Computed values

* pair of bare Cu(111) and, as its reference, amorphous SiO2 with 4.1 OH/nm², initial uptake of trichloro(cyclopentadienyl)hafnium after the inhibitor acetylacetone (enol) (100 Pa; a full layer wherever it stays), under 10 Pa of precursor: transition-state theory on rev-vdW-DF2//r²SCAN+rVV10 (no better than guessing on published processes) (remark: this method missed its lab check on sticking probabilities; first steps on ideal surfaces, not a film's selectivity; one patch of a glass that a learned potential made; the limits are for a further step that takes 1 s or no time; the slab has a lower form; this approach missed its lab check on selectivity; uptake on Cu(111) is rough; uptake on SiO2 may be too low) lower estimate of log10 of the relative uptake rate, Cu(111) vs. SiO2, at T = 150 °C -7.4, lower estimate of log10 of the relative uptake rate, Cu(111) vs. SiO2, at T = 250 °C -8.1, lower estimate of log10 of the relative uptake rate, Cu(111) vs. SiO2, at T = 350 °C -8.6, upper end of the range of log10(rate on Cu(111) / rate on SiO2) for uptake at 150 °C 2.1, upper end of the range of log10(rate on Cu(111) / rate on SiO2) for uptake at 250 °C 2.4, upper end of the range of log10(rate on Cu(111) / rate on SiO2) for uptake at 350 °C 2.3